Computed values

compound	space group	case	theory	computed VBM–CBM gap [eV]
Si2P2O(010) surface	Cmc21, #36	6.4 Å slab	PBE0@PBE	2.55
Zn2As3I	C2/c, #15	-	LDA	0.82